DFT results

| crystal | symmetry | case | method | remark | result |
|---|---|---|---|---|---|
| Na5H4Cl | Immm | - | r²SCAN+D4 | - | calculated smallest direct gap 4.492 eV |
| Zn3Hg2MgS6 | P3m1 | at a pressure of 2 GPa | HSE | - | mean atomic volume 21.7 Å^3/atom |
| Ca3SrS4 | Cmmm | - | PBEsol+D3 | - | E_form -2.41 eV per atom |
| cubic BaF2 | Fm-3m | under biaxial strain of -3% in the (001) plane, other dimensions fixed | PET-OMAD-S (machine-learned potential) | - | strain-induced change in total energy 15.76 meV per atom; mean in-plane normal stress in the tension-positive convention -4.497 GPa |
| ZnSc2GeO6 | R3 | - | r²SCAN | - | mean atomic volume 10.8 Å^3/atom |
| LaYO3 | P-6m2 | - | LDA | - | average ε∞ 3.651; directionally averaged long-wavelength refractive index 1.911; ne − no 0.257 |
| Ga2TeS | P6_3mc | biaxial ε∥ = +2.4%, (0001) plane | HSE06+D3 | - | unit-cell edge length a 3.937 Å; lattice constant c 16.52 Å; volumetric mass density 4.479 g/cm^3; mean nearest-neighbour distance 2.493 Å; distance from tellurium to the closest atom in its first coordination shell 2.623 Å; longest Te bond length in the first coordination shell 2.623 Å |
| Ag3SbS2Te2 | C2 | - | MACE-MPA-0 (machine-learned potential) | without LO-TO splitting | highest phonon wavenumber at q = 0 (without LO–TO splitting) 276 cm^-1 |
| Bi2CaBaO4I2 | Amm2 | under biaxial strain of +3% in the (001) plane, other dimensions fixed | r²SCAN | - | strain-induced change in total energy 16.47 meV per atom; mean in-plane normal stress in the tension-positive convention 3.475 GPa |
| GaVO2 | R-3m | - | GGA-PBEsol | - | single-crystal elastic constant C13 19.93 GPa; single-crystal elastic constant C33 271.2 GPa; single-crystal elastic constant C44 54.06 GPa; ν (Hill average) 0.271; longitudinal acoustic velocity (polycrystalline average) 5.408 km/s; transverse elastic wave velocity in the polycrystal 3.031 km/s |
| SnSrF6 | R-3 | - | r²SCAN+SOC | doubtful | mh* (harmonic average over directions) 6.610 m_e |
| SrPtSn3 | Fmm2 | - | GGA-PBEsol | - | mean atomic volume 25.7 Å^3/atom |
| Y2InSc3N6 | P3m1 | - | HISS | - | calculated smallest direct gap 2.656 eV |
| Ca3PF3 | P2_1/m | - | r²SCAN+D3(BJ)-ATM | doubtful | average ε∞ 3.703; directionally averaged long-wavelength refractive index 1.924 |
| ZnRuSr2O6 | I4/m | - | GGA-PBEsol | without LO-TO splitting | highest phonon wavenumber at q = 0 (without LO–TO splitting) 738 cm^-1 |
| Co3Ru3WTa | P4mm | - | rSCAN | - | mean atomic volume 12.9 Å^3/atom |